First-principles data

Compound  Space group  Theory  Remark  Energy of mixing ΔE_mix (reference states: MgCdCl2 and MgZnCl2, both in space group R-3m) [meV/atom]
Mg3Zn2CdCl6  C2/m  HSE03  doubtful: it includes the strain energy of another functional's geometry  -2.092